Calculated properties

trigonal CdHgSeTe (#156), antimony on the selenium site (site 1 of 3), sublattice concentration 1/9 by r2SCAN meta-GGA => substitutional energy 1.4 eV
orthorhombic SnW2MoS8 (#25), antimony on the tungsten site (site 1 of 2), sublattice concentration 1/4 by rVV10 => substitutional energy 3.3 eV
cubic TiCr2 (#227), tantalum on the titanium site, sublattice concentration 1/8 by HSE06 hybrid DFT => substitutional energy -0.3 eV
Nb4AlC2 (Cmcm), Sn substituting for Al, 1 in 4 by PET-OMAD-S (machine-learned potential) => substitutional energy 0.6 eV
cubic InNiBi (#216), aluminum on the nickel site, sublattice concentration 1/8 by TM (remark: doubtful: it includes the strain energy of another functional's geometry) => substitutional energy 0.9 eV
PdWP2 (P63/mmc), Se substituting for P, 1 in 16 by r2SCAN+SOC => substitutional energy 0.6 eV
hexagonal aluminum diboride (AlB2) (#191), phosphorus on the boron site, sublattice concentration 1/48 by HSE06 hybrid DFT (remark: doubtful) => substitutional energy 3.0 eV
HfSi2C3 (P3m1), Ta substituting for Si (site 3 of 4), 1 in 16 by WC (remark: doubtful: it includes the strain energy of another functional's geometry) => substitutional energy 1.5 eV